Within WC, the In₃Al₂P₄As(100) surface (space group C2) (18.2 Å thick film) is found to have a valence band maximum below the vacuum level of 4.63 eV.

Within vdW-DF-cx, the Rb₅H₃Cl₂(010) surface (space group C2/m) (6.5 Å thick film) (remark: doubtful: the cells may differ in a second way, such as a distortion that only some of them made, so their differences needn't come from the stated change) is found to have a valence band maximum below the vacuum level of 2.99 eV.

the MgPbSe₂(100) surface (space group C2/m) (16.2 Å thick film) was studied in HSE06, where its valence band maximum below the vacuum level equals 4.66 eV.

Within LDA, the CaHgBr₂(112̄0) surface (space group R3̄m) (8.3 Å thick film) is found to have a valence band maximum below the vacuum level of 4.46 eV.

the Cs₂RbGaF₆(110) surface (space group Fm3̄m) (12.9 Å thick film) was studied in r2SCAN+rVV10+SOC, where its valence band maximum below the vacuum level equals 7.24 eV.

the Cs₂AgCl₇(010) surface (space group I4/mmm) (11.3 Å thick film) was studied in PBEsol+D3(BJ), where its valence band maximum below the vacuum level equals 6.52 eV.

Within r2SCAN, the Na₄InBr₅(110) surface (space group I4/m) (13.5 Å thick film) is found to have a valence band maximum below the vacuum level of 4.45 eV.

Within r2SCAN, Zr substituting for Ti in a sheet of TiCl2 (1 in 12) is found to have a valence band maximum below the vacuum level of 4.37 eV.

Within HSEsol, the Sc₂AlNbO₇(010) surface (space group Cm) (8.9 Å thick film) is found to have a valence band maximum below the vacuum level of 7.50 eV.

Within r2SCAN, the strontium pyroniobate(110) surface (space group C2/m) (11.2 Å thick film) is found to have a valence band maximum below the vacuum level of 6.39 eV.

A sheet of Mo2STe3 (space group C2/m) (4 layers) was studied in HSE06, where its valence band maximum below the vacuum level equals 4.68 eV.

Within r2SCAN, an ultrathin sheet of Ga₆Se₅S (remark: doubtful) is found to have a valence band maximum below the vacuum level of 6.12 eV.